First-principles data

VTiHfS6 (space group P3m1, no. 156) was studied in r2SCAN+D3(BJ), where its magnetization M equals 0.11 Bohr magnetons per atom.
GeSi5N8 (space group I-4, no. 82) was studied in HSE06 hybrid DFT, where its computed direct gap Eg,dir equals 5.410 eV.
Ag4Zn2TiGeSe8 (space group C2) was studied in DFT (PBEsol), where its average volume per atom equals 24.2 Å^3/atom.
Ga2CrSb2 (space group Ibam, no. 72) was studied in DFT (PBEsol), where its heat of formation equals -0.05 eV atom⁻¹.
In2SnS5 (space group P1) was studied in r2SCANh, where its computed VBM–CBM gap equals 2.53 eV.
Within DFT (PBEsol), Bi6GeTe3Se2 (space group C2/m, no. 12) is found to have a heat of formation of -0.09 eV atom⁻¹.
Within DFT (PBEsol), Mo4W5Ta (space group P4/mmm, no. 123) is found to have a heat of formation of -0.04 eV atom⁻¹.
AuAg2K3As2 (space group C2/m, no. 12) (+1.2% isotropic strain within the (001) plane) was studied in DFT (PBEsol), where its reciprocal of the direction-averaged inverse hole effective mass equals 0.452 m0, its strain energy Es equals 1.034 meV per atom and its mean in-plane stress (negative in compression) equals 0.522 GPa.
Zn2CaS3 (space group C2/m, no. 12) was studied in r2SCAN meta-GGA, where its lowest optical phonon frequency at Γ (imaginary shown as negative) equals -69.91 cm-1, its average ε∞ equals 6.824 and its long-wavelength refractive index n∞ averaged over polarisation directions equals 2.612.
Ag2Se3 (space group R-3m, no. 166) was studied in rVV10, where its density of electronic states g(E) within roughly 0.2 eV on either side of the Fermi level equals 0.545 states/eV per atom.
Ca2SbH (space group P4/nmm, no. 129) was studied in r2SCAN meta-GGA, where its CBM effective mass equals 0.49 m0.
Within r2SCAN meta-GGA, Ru3TaTi2 (space group Cmmm, no. 65) is found to have a computed VBM–CBM gap of 0.00 eV.
LaV2O6 (space group C2/m) was studied in SevenNet-0 (machine-learned potential) (remark: doubtful: it relaxed to a cell whose proportions differ from the given one's by over 8%), where its VRH shear modulus G equals 22.98 GPa, its aggregate Young's modulus Y (VRH) equals 63.32 GPa, its VRH Poisson's ratio equals 0.378, its polycrystalline longitudinal elastic wave velocity vl equals 5.616 km/s, its shear sound speed (polycrystalline) equals 2.489 km/s and its θD^el equals 326.8 K.
Al3MgSr2 (space group Cm, no. 8) was studied in MACE-MPA-0 (machine-learned potential), where its VRH shear modulus G equals 22.19 GPa, its aggregate Young's modulus Y (VRH) equals 55.74 GPa, its VRH Poisson's ratio equals 0.256, its polycrystalline longitudinal elastic wave velocity vl equals 4.816 km/s, its shear sound speed (polycrystalline) equals 2.759 km/s and its θD^el equals 305.6 K.
Ni5Li (space group R32, no. 155) was studied in DFT-LDA, where its magnetization M equals 0.43 Bohr magnetons per atom.
SnGeS2Se2 (space group Cm) (+1% biaxial strain in the (100) plane) was studied in AK13, where its computed direct gap Eg,dir equals 1.310 eV.
Within HSE06 hybrid DFT, TaTi3Si4C8 (space group R3m) (at 4 GPa) is found to have an average volume per atom of 11.6 Å^3/atom.
Li4SnS4 (space group I-42m) was studied in DD-RSH-CAM, where its computed VBM–CBM gap equals 4.66 eV. Experiment gives Li4SnS4 (orthorhombic, Pnma) a band gap of 3.54 eV.
Zn17Y2 (space group R-3m, no. 166) was studied in BEEF-vdW, where its reflectance (589 nm) equals 71.37 %, its real refractive index (589 nm) equals 3.612, its extinction coefficient k at 589 nm equals 5.403, its real refractive index (193 nm) equals 0.325 and its extinction coefficient k at 193 nm equals 1.997.
VTlF6 (space group R-3, no. 148) was studied in DFT (PBEsol) (remark: without LO-TO splitting), where its highest optical phonon frequency at Γ equals 642 cm-1.
Within PET-OMAD-S (machine-learned potential), Sn3Se2Te (space group Cmc2_1, no. 36) (remark: doubtful: it includes the strain energy of another functional's geometry) is found to have a relative total energy (P-3m1 phase taken as zero) of 130.6 meV per atom.
Cd6Sn2Se6TeS (space group Imm2, no. 44) was studied in BLYP (remark: doubtful: it includes the strain energy of another functional's geometry), where its heat of formation equals -0.44 eV atom⁻¹.
Al5Mn2Mo (space group I4/mmm, no. 139) (-1.5% [100] uniaxial strain) was studied in SCAN+rVV10, where its magnetization M equals 0.63 Bohr magnetons per atom.
ZnHgSe2 (space group Cm, no. 8) (Cm configuration, 54% heteroatomic pairs) was studied in HSE06 hybrid DFT (remark: doubtful: it includes the strain energy of another functional's geometry), where its energy measured from that of the Cm ordering with an unlike-pair fraction of 58% equals 8.270 meV per atom.